Simulation summary

## isolated W adatom on Cu(100) whose top layer contains Co at a fraction of 1/4
DFT (PBEsol) results
remark: a lower site may have been missed; the adatom is metastable, as it's lower once it enters or rearranges the surface; functionals disagree on its spin; the added element's arrangement is assumed
shortest interatomic distance to Co at the equilibrium adsorption site (lowest in energy): 2.09 Å
perpendicular height over the clean surface's highest atom, in the most favorable site: 1.44 Å
Bader charge at the lowest-energy site: 0.37 e
absolute value of the Hirshfeld-projected spin moment on the adatom, most stable site: 0.55 μ_B